Computed values

compound  space group  functional  formation enthalpy [eV per atom]
LaNi2Si2  I4/mmm  PBEsol  -0.82
Pb₄SSeTe₂  C2/m, No. 12  MACE-MPA-0 (machine-learned potential)  -0.49
PdNi  Pmmn  SevenNet-l3i5 (machine-learned potential)  0.05
cerium yttrium cobalt boride (CeYCo₆B₄)  P6/mmm, No. 191  MACE-MPA-0 (machine-learned potential)  -0.48